Simulation summary

When tetragonal rubidium tetrachlorocadmate (I4/mmm) is calculated with r²SCAN+rVV10, the ρ is 3.27 g/cm^3, the formation energy with respect to competing phases is 15 meV atom⁻¹ and the cohesive energy (E_coh) is 3.11 eV/atom.

When Cu2AuVSe4 (P31) (temperature: 600, bands: hse06, doping: 19) is calculated with Boltzmann transport with scattering in proportion to the density of states (r²SCAN's bands fitted to HSE06's, with spin-orbit coupling), the thermopower at n = 10¹⁹ cm⁻³ and T = 600 K with a scattering rate proportional to the density of states is -516 μV K⁻¹ and the thermopower at 600 K for 10¹⁹ cm⁻³ hole doping with a scattering rate proportional to the density of states is 386 μV K⁻¹.

We ran DFT (r2SCAN) on rhombohedral disodium hexafluorotitanate (R3) and found that its theoretical smallest direct band-gap energy Eg,dir is 5.58 eV.

We ran DFT (r2SCAN) on Ta2WRe (Cmmm) and found that its theoretical band gap is 0.00 eV.

We ran r²SCAN+U on monoclinic WBO3 (C2/c) and found that its r2SCAN+U BTE phonon MFP at 50% thermal conductivity accumulation at room temperature is 156.3 nm and its 4-phonon to total scattering rate ratio τ_4ph⁻¹/τ_tot⁻¹ for heat-carrying modes (phonon BTE, r2SCAN+U, 300 K) is 4.0 %.

When tetragonal BaLa2MnTeS4 (I4/mcm) (wavelength: 193) is calculated with hybrid DFT (HSE06), the real part of the complex refractive index at 193 nm from HSE06 bands is 2.10 and the birefringence at 193 nm from the HSE06 band structure is 0.234.

We ran hybrid DFT (HSE06) on monoclinic SrMgBeAl2N4 (P2/m) and found that its formation enthalpy is -1.15 eV/atom.

We ran an optimally tuned hybrid (PBE-based, with a spin-orbit correction) on chalcopyrite In0.5Ga0.5P and found that its theoretical band gap indirectness (E_dir − Eg) from the optimally tuned hybrid is 0.00 eV.